Simulation summary

Calculations on a Dy dopant on a Hf site (DyHf) in tetragonal ordered Hf0.5Ti0.5O2 (I4_1/a) with r2SCAN with HSE06 band edges yield a number of unpaired non-4f electrons (q = +1) of 0.00, a number of unpaired non-4f electrons (q = 0) of 1 and a number of unpaired non-4f electrons (q = -1) of 0.00.
With r2SCAN with HSE06 band edges, we obtain for a vacancy on the N sublattice (VN) in wurtzite-derived BeSiN2 (site at 0.08 0.62 0.37, multiplicity 4, Wyckoff letter a) a PL band width W(300 K) for hole capture by the 0 state of 0.70 eV.
With r²SCAN, we obtain for a neutral O vacancy in Li7TaO6 (R3) (site 9b at 0.05 0.68 0.09, O-rich) an E_form of 7.05 eV.
With HSE, we obtain for the (001) surface of orthorhombic CaHfO3 (Pnma) (ending in 2 O over O, from the bulk band edges) a CBM depth below vacuum of 0.92 eV.